DFT results

r2SCAN+D4 gives germanium phosphide (GeP) [#107] a net magnetic moment μ of 0.00 μB per atom.
r2SCAN gives cerium tantalate (CeTaO4) [#36] a net magnetic moment μ of 0.17 μB per atom.
r2SCAN predicts that Al3BC [#194] has a net magnetic moment μ of 0.00 μB per atom.
r2SCAN gives LuCuAs2 [#129] a net magnetic moment μ of 0.00 μB per atom.
r2SCAN gives Mg2FeCoSi2 [#26] (remark: the magnetic order is undecided) a net magnetic moment μ of 0.31 μB per atom.
r2SCAN gives BaCaAl4O8 [#44] a net magnetic moment μ of 0.00 μB per atom.
r2SCAN+U predicts that ZrSnF6 [#148] has a net magnetic moment μ of 0.00 μB per atom.
r2SCAN gives Sm3Tl5 [#65] (remark: 4f moments left out) a net magnetic moment μ of 0.00 μB per atom.